Task: estimate the r²SCAN result for tetragonal Pt<sub>3</sub>Al (space group P4/mbm).
Answer: average volume per atom 14.8 Å3/atom

Task: estimate the r²SCAN result for YRhAl<sub>2</sub> (space group Cmcm).
Answer: average volume per atom 18.8 Å3/atom

Q: What does r2SCAN+rVV10 give for ThHf<sub>3</sub>Sb (space group Cmcm)?
A: The average volume per atom is 25.5 Å3/atom.

Task: estimate the r²SCAN result for ErRhIn<sub>5</sub> (space group P4/mmm).
Answer: average volume per atom 22.5 Å3/atom